Relaxed structures from a DFT study of CH4 adsorbed on bare GaP(110)

They can include metastable forms and reference structures, such as a clean host or a free molecule. Learned potentials proposed many of the starting structures, and made any amorphous part.

A slab (CGa30H4P30), relaxed in r2SCAN+rVV10 with the first 24 atoms held:
65
Lattice="11.5331 0 0 0 10.8735 0 0 0 25" pbc="T T F"
P 1.923 1.507 5
P 5.767 1.509 5
P 9.61 1.507 5
P 1.922 6.945 5.001
P 5.767 6.945 5
P 9.611 6.945 5.001
Ga 0 0.376 5.609
Ga 3.845 0.375 5.609
Ga 7.688 0.375 5.609
Ga 0 5.812 5.609
Ga 3.845 5.813 5.609
Ga 7.689 5.813 5.609
Ga 1.923 2.694 7.054
Ga 5.767 2.695 7.055
Ga 9.611 2.694 7.054
P 0 4.058 7.123
P 3.844 4.06 7.124
P 7.689 4.06 7.124
Ga 1.922 8.131 7.055
Ga 5.767 8.131 7.055
Ga 9.611 8.131 7.055
P 0 9.496 7.125
P 3.844 9.496 7.125
P 7.689 9.496 7.125
Ga -0.001 0.001 9.047
Ga 3.846 0.001 9.047
P 1.923 1.379 9.045
P 5.767 1.38 9.046
P 9.611 1.38 9.045
Ga 0.001 5.44 9.044
Ga 3.844 5.441 9.045
Ga 7.689 5.439 9.046
P 1.922 6.821 9.046
P 5.767 6.82 9.048
P 9.611 6.819 9.047
Ga 7.689 0 9.05
Ga 1.922 2.695 11.032
Ga 5.765 2.693 11.035
Ga 9.613 2.693 11.034
P 0.001 4.058 10.962
P 3.844 4.057 10.963
P 7.689 4.055 10.965
Ga 1.922 8.133 11.037
Ga 5.769 8.133 11.04
Ga 9.609 8.132 11.038
P -0.001 9.496 10.972
P 3.846 9.496 10.972
P 7.689 9.5 10.975
Ga -0.001 0.378 12.487
Ga 3.844 0.378 12.487
Ga 7.687 0.362 12.521
Ga 0.004 5.806 12.48
Ga 3.843 5.806 12.482
Ga 7.688 5.805 12.483
P 1.922 1.512 13.091
P 5.763 1.517 13.092
P 9.614 1.516 13.089
P 1.923 6.942 13.092
P 5.765 6.935 13.092
P 9.614 6.934 13.089
H 8 9.385 14.305
H 6.464 9.746 15.142
C 7.546 9.722 15.242
H 7.924 10.703 15.522
H 7.824 8.992 16.002

A slab (CGa30H4P30), relaxed in r2SCAN+rVV10 with the first 24 atoms held:
65
Lattice="11.5331 0 0 0 10.8735 0 0 0 25" pbc="T T F"
P 1.923 1.507 5
P 5.767 1.509 5
P 9.61 1.507 5
P 1.922 6.945 5.001
P 5.767 6.945 5
P 9.611 6.945 5.001
Ga 0 0.376 5.609
Ga 3.845 0.375 5.609
Ga 7.688 0.375 5.609
Ga 0 5.812 5.609
Ga 3.845 5.813 5.609
Ga 7.689 5.813 5.609
Ga 1.923 2.694 7.054
Ga 5.767 2.695 7.055
Ga 9.611 2.694 7.054
P 0 4.058 7.123
P 3.844 4.06 7.124
P 7.689 4.06 7.124
Ga 1.922 8.131 7.055
Ga 5.767 8.131 7.055
Ga 9.611 8.131 7.055
P 0 9.496 7.125
P 3.844 9.496 7.125
P 7.689 9.496 7.125
Ga 0.001 0.001 9.047
Ga 7.688 0.001 9.047
P 1.922 1.381 9.045
P 5.766 1.381 9.045
P 9.611 1.379 9.045
Ga -0.001 5.44 9.044
Ga 3.844 5.439 9.046
Ga 7.689 5.441 9.045
P 1.922 6.819 9.046
P 5.766 6.82 9.047
P 9.611 6.82 9.046
Ga 3.844 0 9.05
Ga 1.92 2.694 11.034
Ga 5.768 2.694 11.034
Ga 9.611 2.695 11.032
P -0.001 4.058 10.962
P 3.844 4.055 10.965
P 7.689 4.058 10.963
Ga 1.924 8.132 11.037
Ga 5.764 8.132 11.039
Ga 9.611 8.134 11.037
P 0.001 9.496 10.972
P 3.844 9.5 10.975
P 7.687 9.496 10.972
Ga 0 0.378 12.487
Ga 3.845 0.362 12.521
Ga 7.688 0.379 12.486
Ga 3.845 5.805 12.483
Ga 7.691 5.806 12.481
Ga 11.529 5.807 12.481
P 1.918 1.516 13.089
P 5.77 1.516 13.09
P 9.61 1.512 13.091
P 1.92 6.935 13.089
P 5.769 6.935 13.092
P 9.61 6.942 13.092
H 3.575 9.39 14.312
H 5.102 9.741 15.164
C 4.018 9.753 15.245
H 3.666 10.757 15.477
H 3.701 9.066 16.028

A slab (CGa30H4P30), relaxed in r2SCAN+rVV10 with the first 24 atoms held:
65
Lattice="11.5331 0 0 0 10.8735 0 0 0 25" pbc="T T F"
P 1.923 1.507 5
P 5.767 1.509 5
P 9.61 1.507 5
P 1.922 6.945 5.001
P 5.767 6.945 5
P 9.611 6.945 5.001
Ga 0 0.376 5.609
Ga 3.845 0.375 5.609
Ga 7.688 0.375 5.609
Ga 0 5.812 5.609
Ga 3.845 5.813 5.609
Ga 7.689 5.813 5.609
Ga 1.923 2.694 7.054
Ga 5.767 2.695 7.055
Ga 9.611 2.694 7.054
P 0 4.058 7.123
P 3.844 4.06 7.124
P 7.689 4.06 7.124
Ga 1.922 8.131 7.055
Ga 5.767 8.131 7.055
Ga 9.611 8.131 7.055
P 0 9.496 7.125
P 3.844 9.496 7.125
P 7.689 9.496 7.125
Ga 0.001 0.001 9.048
Ga 7.688 0.001 9.047
P 1.923 1.38 9.045
P 5.766 1.38 9.045
P 9.611 1.379 9.044
Ga 0 5.441 9.044
Ga 3.844 5.44 9.046
Ga 7.689 5.442 9.045
P 1.922 6.82 9.047
P 5.766 6.82 9.047
P 9.611 6.821 9.046
Ga 3.845 -0.001 9.051
Ga 1.92 2.694 11.033
Ga 5.768 2.694 11.034
Ga 9.611 2.694 11.031
P 3.844 4.056 10.964
P 7.69 4.057 10.961
P 11.532 4.057 10.961
Ga 1.924 8.132 11.04
Ga 5.765 8.132 11.039
Ga 9.611 8.134 11.038
P 0.001 9.497 10.973
P 3.844 9.499 10.978
P 7.688 9.496 10.972
Ga 0 0.38 12.487
Ga 3.842 0.365 12.52
Ga 7.688 0.379 12.487
Ga 3.844 5.805 12.483
Ga 7.694 5.805 12.48
Ga 11.53 5.804 12.48
P 1.918 1.52 13.09
P 5.769 1.517 13.089
P 9.61 1.513 13.091
P 1.919 6.933 13.091
P 5.77 6.933 13.089
P 9.612 6.942 13.092
H 4.453 9.468 14.471
H 2.714 9.603 14.866
C 3.726 9.737 15.242
H 3.878 10.764 15.569
H 3.883 9.059 16.08

A slab (CGa30H4P30), relaxed in r2SCAN+rVV10 with the first 24 atoms held:
65
Lattice="11.5331 0 0 0 10.8735 0 0 0 25" pbc="T T F"
P 1.923 1.507 5
P 5.767 1.509 5
P 9.61 1.507 5
P 1.922 6.945 5.001
P 5.767 6.945 5
P 9.611 6.945 5.001
Ga 0 0.376 5.609
Ga 3.845 0.375 5.609
Ga 7.688 0.375 5.609
Ga 0 5.812 5.609
Ga 3.845 5.813 5.609
Ga 7.689 5.813 5.609
Ga 1.923 2.694 7.054
Ga 5.767 2.695 7.055
Ga 9.611 2.694 7.054
P 0 4.058 7.123
P 3.844 4.06 7.124
P 7.689 4.06 7.124
Ga 1.922 8.131 7.055
Ga 5.767 8.131 7.055
Ga 9.611 8.131 7.055
P 0 9.496 7.125
P 3.844 9.496 7.125
P 7.689 9.496 7.125
Ga 0.001 0.001 9.047
Ga 7.688 0.001 9.047
P 1.923 1.381 9.045
P 5.767 1.381 9.045
P 9.611 1.379 9.045
Ga 0 5.44 9.044
Ga 3.844 5.439 9.046
Ga 7.689 5.441 9.045
P 1.923 6.819 9.047
P 5.766 6.819 9.047
P 9.611 6.82 9.046
Ga 3.845 0.001 9.05
Ga 1.92 2.692 11.036
Ga 5.769 2.693 11.035
Ga 9.611 2.695 11.032
P -0.001 4.058 10.963
P 3.845 4.054 10.965
P 7.69 4.058 10.964
Ga 1.924 8.132 11.039
Ga 5.765 8.132 11.038
Ga 9.611 8.133 11.037
P 0.001 9.496 10.972
P 3.844 9.499 10.974
P 7.688 9.496 10.971
Ga 0 0.377 12.488
Ga 3.844 0.363 12.519
Ga 7.69 0.377 12.488
Ga 3.844 5.804 12.482
Ga 7.692 5.807 12.482
Ga 11.53 5.806 12.482
P 1.918 1.515 13.091
P 5.771 1.514 13.09
P 9.611 1.512 13.091
P 1.92 6.934 13.091
P 5.768 6.935 13.09
P 9.611 6.943 13.092
H 3.979 9.393 14.3
C 3.685 9.752 15.291
H 2.611 9.625 15.406
H 3.957 10.797 15.43
H 4.214 9.14 16.02
